| Crystal | Symmetry | Theory | Remark | Energy of mixing ΔE_mix (reference states: YRhZn4 and YRhCd4, both in space group F-43m) [meV/atom] |
|---|---|---|---|---|
| YRhZn2Cd2 | Imm2 | PBEsol | doubtful: the cell and its end members may not have kept one structure | 39.60 |